First-principles data

Calculations on the (11-20) surface of Cd1 Mg1 S2 (P3m1, trigonal) (slab thickness = 6.0 Å) with LDA yield an IP of 6.38 eV.
With GGA-PBEsol, we obtain for the (010) surface of In3 P1 Sb2 (Imm2, orthorhombic) (slab thickness = 13.4 Å) an IP of 4.57 eV.
Calculations on a sheet of Al5GaTe3Se3 with GGA-PBEsol (remark: doubtful) yield an IP of 5.49 eV.
Calculations on the (11-20) surface of C2 Ge1 Pb3 (P3m1, trigonal) (slab thickness = 4.0 Å) with LDA yield an IP of 4.90 eV.
With GGA-PBEsol, we obtain for the (11-20) surface of Al2 In1 N4 Sc1 (P3m1, trigonal) (slab thickness = 5.0 Å) an IP of 4.78 eV.
Calculations on the (11-20) surface of Al1 As1 Ga1 N1 (P3m1, trigonal) (slab thickness = 7.1 Å) with GGA-PBEsol yield an IP of 4.93 eV.
Calculations on a (11-20) film of LaCuO2 (about 8 Å thick, with In for the outermost La) with PBEsol+D3(BJ) yield an IP of 5.02 eV.
With HSE06, we obtain for the (11-20) surface of Ga2 In1 N4 Sc1 (P3m1, trigonal) (slab thickness = 8.4 Å) an IP of 5.55 eV.
Calculations on the (100) surface of KAuS (Cmcm) (15.7 Å film) with WC yield an IP of 4.29 eV.
Calculations on the (001) surface of β-Ag2Te (slab thickness = 15.2 Å) with r²SCAN yield an IP of 4.35 eV.
Calculations on the (11-20) surface of GaAlN2 (P3m1) (6.3 Å film) with HSE06@PBE yield an IP of 6.75 eV.
With GGA-PBEsol, we obtain for the (100) surface of Cl1 P1 Rb4 (Pmn21, orthorhombic) (slab thickness = 8.0 Å) an IP of 1.93 eV.
Calculations on the (11-20) surface of C1 Ge1 Si1 Sn1 (R3m, rhombohedral) (slab thickness = 7.5 Å) with GGA-PBEsol yield an IP of 4.54 eV.
Calculations on the (100) surface of Hf2 K1 La1 O6 (I-42m, tetragonal) (slab thickness = 8.5 Å) with GGA-PBEsol yield an IP of 5.90 eV.
Calculations on a sheet of Al1 In1 S3 (Cm, monoclinic) (2L) with PBE+D3(BJ) (remark: doubtful) yield an IP of 6.50 eV.
Calculations on the (11-20) surface of Hg1 S2 Zn1 (P3m1, trigonal) (slab thickness = 3.9 Å) with HSE06@PBE yield an IP of 6.81 eV.